Compound & Space group & Method & Result \\
\hline
SrIn2H2 & P-3m1, No. 164 & hybrid DFT (HSE06) & calculated band gap 0.00 eV \\
In2BiSe & R-3m, No. 166 & OFR2 & formation energy -0.22 eV/atom \\
NbRuIrCu & Pmmm, No. 47 & vdW-DF-C09 & volume 14.0 Å³/atom \\
BaAl3Si & I4mm, No. 107 & PET-MAD-S 1.6 (machine-learned potential) & formation energy -0.30 eV/atom \\